{"formula": "Be2GeNbSiY", "sg": "P3m1", "case": "1 + 1 superlattice", "xc": "optB88-vdW", "density of states within about 0.4 eV of the Fermi level [states/eV per atom]": 0.253}